Mg2HgZn5Te8 [P3m1]
functional: r2SCAN+rVV10
mean electron effective mass: 0.11 electron masses

KLaGeF6 [P3]
functional: HSE06
mean electron effective mass: 1.17 electron masses

Sr2TlInBr5Cl [P1]
functional: PBEsol
mean electron effective mass: 1.08 electron masses

ScAsS3Se [P1]
functional: PBEsol
mean electron effective mass: 0.87 electron masses

BaSrCu2S2F2 [P4mm]
functional: LDA
mean electron effective mass: 0.31 electron masses

RaAlO6I [P312]
functional: PBEsol
mean electron effective mass: 0.53 electron masses

CsMgTlF4 [I4mm]
functional: r2SCAN+D3(BJ)
mean electron effective mass: 0.66 electron masses

ZnBi2TiO6 [R3]
functional: r2SCAN+D3(BJ)-ATM
mean electron effective mass: 1.39 electron masses

AsSeBr [P2_1/m]
functional: rVV10
mean electron effective mass: 0.22 electron masses

CaZrP2O8 [C2/m]
functional: r2SCAN
mean electron effective mass: 1.68 electron masses

Na3BiS4 [I-43m]
functional: r2SCAN
mean electron effective mass: 0.65 electron masses

Sr2BiNbO6 [R-3]
functional: SCAN
mean electron effective mass: 0.51 electron masses

MgYNS [P4/mmm]
functional: r2SCAN
mean electron effective mass: 0.34 electron masses

NaGaGeS4 [I-4]
functional: PBEsol
mean electron effective mass: 0.42 electron masses

Mg2CdZnO4 [R3m]
functional: LDA
mean electron effective mass: 0.26 electron masses

Si2TeS3 [C2]
functional: r2SCAN
mean electron effective mass: 0.50 electron masses